DFT results

* Ca2AgSi3 in Fmmm: r2SCAN meta-GGA colour CIELAB (L*) 71, colour CIELAB (a*) -1, colour CIELAB (b*) -4, colour CIELAB (C*) 4
* Hf2CuAl3 in No. 166: r2SCAN meta-GGA colour CIELAB (L*) 76, colour CIELAB (a*) -1, colour CIELAB (b*) -1, colour CIELAB (C*) 2
* CdPd2PtO6 in Cmmm: r2SCAN meta-GGA colour CIELAB (L*) 73, colour CIELAB (a*) -1, colour CIELAB (b*) 7, colour CIELAB (C*) 7
* YAgAl3 in I4mm: r2SCAN meta-GGA colour CIELAB (L*) 80, colour CIELAB (a*) 2, colour CIELAB (b*) 0.00, colour CIELAB (C*) 2